Calculated properties

* substitutional P at the Si site near the interface between SiO₂ and the polar faces of 4H-SiC, 0.8 Å into the 4H-SiC from interface 1, the Si face, (0001), of 4H-SiC against SiO2: TASK (remark: one site in one model; shallow levels aren't counted) favoured charge state with the Fermi energy at the 4H-SiC VBM 1 e, stable charge state for EF at the 4H-SiC conduction band minimum -1 e